First-principles data

amorphous Al0.5B0.5O0.33N0.78 in contact with 4H-SiC by r2SCAN with hybrid band edges (remark: a learned potential made the glass) -> hole tunneling barrier 1.27 eV
amorphous P2Zn2O7 in contact with 4H-SiC by r2SCAN with hybrid band edges (remark: a learned potential made the glass) -> hole tunneling barrier 2.562 eV
largely disordered TiZr deposited on amorphous Al2O3, interfacial oxygen 4.5 nm⁻² by r2SCAN with HSE06 band edges (remark: a learned potential made the glass; doubtful) -> hole injection barrier 4.804 eV
AlZr deposited on amorphous SiO2 by r2SCAN with HSE06 band edges (remark: a learned potential made the glass; doubtful) -> hole injection barrier 5.438 eV
amorphous Ga0.6Ti0.4O1.7 in contact with 4H-SiC by r2SCAN with hybrid band edges (remark: a learned potential made the glass) -> hole tunneling barrier 2.582 eV
crystalline HfW deposited on amorphous Al2O3 by r2SCAN with HSE06 band edges (remark: a learned potential made the glass; doubtful) -> hole injection barrier 4.721 eV
amorphous Hf0.8B0.2O1.9 on GaN by r2SCAN with hybrid band edges (remark: a learned potential made the glass) -> hole tunneling barrier 1.10 eV
largely disordered NbRh deposited on amorphous Al2O3, interfacial oxygen 4.5 nm⁻² by r2SCAN with HSE06 band edges (remark: a learned potential made the glass; doubtful) -> hole injection barrier 3.864 eV